[r2SCAN+rVV10] K₃Rh₉In₃Sn₈ (R3̄m): formation energy = -0.37 eV/atom
[r²SCAN] KMo4S8 (P-1): density = 3.77 g/cm³, energy above competing phases = 50 meV/atom, cohesive energy = 4.60 eV/atom, states at Fermi level = 0.15 per eV per atom
[the study of a defect in HSE06 (with r2SCAN's lattice and size correction)] Y₂Mo₃O₁₂ (C2/c), substitutional Tc impurity at the Mo site: dopant donor level below the conduction-band bottom, by HSE06 = 2.05 eV, defect's acceptor level by HSE06, above the valence-band top = 3.69 eV, defect's deepest level by HSE06, from the nearer band edge = 2.05 eV
[r²SCAN] Tb₂Tc₃Ga (P6₃/mmc): volume = 18.3 Å³/atom